{"formula": "ordered Al3.5In0.5BN2As3", "sg": "Pm, monoclinic", "xc": "TM", "remark": "doubtful: it includes the strain energy of another functional's geometry", "energy of mixing from In4BN2As3 and Al4BN2As3 in the R3m structure [meV/atom]": -29.80}